Calculated properties

According to r2SCAN, NiRh4CuGa2 in P4/mmm, #123 has a density of states at the Fermi level of 0.47 per eV per atom.

At the r2SCAN level, Na2SrGdF8 in I-4m2 shows a density of states at the Fermi level of 0.63 per eV per atom.

At the r2SCAN level, CaCrFeP2 in I-4m2 shows a density of states at the Fermi level of 0.21 per eV per atom.

According to r2SCAN, Ga5Al in I4/mcm, #140 has a density of states at the Fermi level of 0.36 per eV per atom.

At the r2SCAN level, Sc8SiAs3Te4 in R-3m, #166 shows a density of states at the Fermi level of 0.42 per eV per atom.

According to r2SCAN+rVV10, BaZrZnAs3 in P21/m has a density of states at the Fermi level of 0.40 per eV per atom.

At the r2SCAN level, Zr5Rh2Al4 in Pbam, #55 shows a density of states at the Fermi level of 0.39 per eV per atom.

According to r2SCAN, HfZr2Zn in P4/mmm, #123 has a density of states at the Fermi level of 1.04 per eV per atom.

At the r2SCAN level, LaB2C in R-3m, #166 shows a density of states at the Fermi level of 0.30 per eV per atom.

At the r2SCAN level, TiNb3 in Fm-3m, #225 shows a density of states at the Fermi level of 1.44 per eV per atom.

According to r2SCAN, Ca3Cu3Al8 in C2/m has a density of states at the Fermi level of 0.32 per eV per atom.

At the r2SCAN level, CoRh2Al4 in P4/mmm shows a density of states at the Fermi level of 0.37 per eV per atom.